We ran r2SCAN on tetragonal Sc2MnPd9 (P4/mmm) (remark: metallic, and in good metals electrons carry most of the heat) and found that its bulk over shear modulus is 2.74, its longitudinal sound speed is 4.88 km/s, its transverse sound speed is 2.42 km/s, its mean sound speed is 2.71 km/s, its Debye temperature is 325 K and its minimum lattice thermal conductivity is 0.87 W/(m K).
We ran r2SCAN on hexagonal TlScS2 (P6_3/mmc) and found that its field gradient Vzz (S) is 1.20 ×10²¹ V/m², its field gradient's asymmetry (S) is 0.00, its quadrupole coupling size (S) is 2.02 MHz and its highest NQR line (S) is 1.01 MHz.
We ran r2SCAN on Ba2Pt4ZnSb3 (P-4m2) and found that its reflectance (450 nm) is 38 %, its reflectance (550 nm) is 54 %, its reflectance (633 nm) is 54 % and its reflectance (650 nm) is 53 %.
We ran r2SCAN+rVV10 on K3CeNp2S6 (C2/m) and found that its electrons per atom (filled shells, K 3p) is 6.0, its band centre from the valence band top (filled shells, K 3p) is -14.64 eV, its electrons per atom (filled shells, Ce 5d) is 1.7, its electrons per atom (filled shells, Ce 4f) is 1.2, its band centre from the valence band top (filled shells, Ce 4f) is -0.25 eV and its electrons per atom (filled shells, Np 6d) is 1.9.
We ran r2SCAN on tetragonal YZr4Zn5 (P4/mmm) (remark: metallic, and in good metals electrons carry most of the heat) and found that its bulk over shear modulus is 2.09, its longitudinal sound speed is 4.95 km/s, its transverse sound speed is 2.68 km/s, its mean sound speed is 2.99 km/s, its Debye temperature is 333 K and its minimum lattice thermal conductivity is 0.80 W/(m K).
When zeolite Li-ABW (LiAlSiO4·H2O) is calculated with r2SCAN, the electrons per atom (filled shells, Al 3p) is 0.7, the band centre from the valence band top (filled shells, Al 3p) is -3.40 eV, the electrons per atom (filled shells, H 1s) is 0.4, the band centre from the valence band top (filled shells, H 1s) is -6.68 eV, the electrons per atom (filled shells, Si 3p) is 0.9 and the band centre from the valence band top (filled shells, Si 3p) is -3.89 eV.
We ran r2SCAN on tetragonal Mn2FePt9 (P4/mmm) and found that its log moment slope with log volume is 0.40 and its hydrostatic bulk modulus is 235 GPa.
When monoclinic Sr2Ca2Ni3C5 (C2/m) is calculated with r2SCAN, the absorption of a small sphere in water (400 to 700 nm) is 19 μm²/μm³ and the absorption of a small sphere in water (700 to 1350 nm) is 6.8 μm²/μm³.
When trigonal YbZn2Sb2 (P-3m1) is calculated with r2SCAN+rVV10, the permittivity at 633 nm (ε1) is 17 and the permittivity at 633 nm (ε2) is 6.8.
When orthorhombic Na2TbWO4(PO4) (Ibca) is calculated with r2SCAN (remark: 4f levels left out), the energy above hull is 25 meV/atom, the density is 4.82 g/cm³ and the formation energy with spin-orbit coupling is -2.754 eV/atom.
We ran r2SCAN+U on orthorhombic Sr4FePtO8 (Cmmm) and found that its site moments (Fe) is 3.69 μB and its site moments (Pt) is 0.26 μB.
We ran r2SCAN on Y3Zn8Ga3 (Immm) and found that its shear modulus is 55.8 GPa, its Young's modulus is 137 GPa, its Poisson ratio is 0.23, its density is 6.67 g/cm³, its hydrostatic bulk modulus is 83.7 GPa and its universal anisotropy index is 0.19.
When skutterudite PrFe4As12 is calculated with r2SCAN, the site moments without 4f moments (Pr) is -0.08 μB and the site moments without 4f moments (Fe) is 0.38 μB.
We ran HSE06 on tetragonal Mg2CrF6 (P4_2/mnm) and found that its calculated least direct gap is 3.72 eV.
When rhombohedral Ba2Pt6SiAs (R-3m) is calculated with r2SCAN, the interband ε2 (3 eV) is 13 and the interband ε2 (5 eV) is 5.9.
When orthorhombic BaAu2As4 (Fddd) is calculated with r2SCAN+rVV10, the elastic constant (C44) is 4.7 GPa, the elastic constant (C55) is 7.7 GPa and the elastic constant (C66) is 42.5 GPa.
When orthorhombic FrNiVF6 (Imma) is calculated with r2SCAN+U, the Neel temperature is 3.2 K, the mean field temperature is 28 K, the Curie Weiss temperature is -43 K, the magnon bandwidth is 8.9 meV and the fastest magnon speed is 4.0 km/s.
When rhombohedral Ra2SrPoO6 (R-3) is calculated with r2SCAN, the mean Bader charge (Ra) is 1.63 e, the mean Bader charge (Sr) is 1.60 e, the mean Bader charge (Po) is 2.98 e and the mean Bader charge (O) is -1.31 e.
We ran r2SCAN on tetragonal SrMg4Pt2 (P4_2/mnm) and found that its resistivity times mean free path along worst axis is 17.6 ×10⁻¹⁶ Ω m².
We ran r2SCAN on Fe6Zn2C (P4/mmm) and found that its log moment slope with log volume is 0.95 and its hydrostatic bulk modulus is 152 GPa.
We ran r2SCAN on tetragonal TiNiIrZn (I-4m2) and found that its permittivity at 633 nm (ε1) is 6.0 and its permittivity at 633 nm (ε2) is 27.
When orthorhombic BaCu2ZrS4 (I222) is calculated with r2SCAN, the energy above hull is 93 meV/atom, the cohesive energy is 4.76 eV/atom and the density is 4.16 g/cm³.
When cubic GeSi7 (P-43m) is calculated with r2SCAN, the bulk modulus is 94 GPa.
When tetragonal TiPt6Sb (P4/mmm) is calculated with r2SCAN, the colour CIELAB (L*) is 81, the colour CIELAB (a*) is 0.00, the colour CIELAB (b*) is -2 and the colour CIELAB (C*) is 2.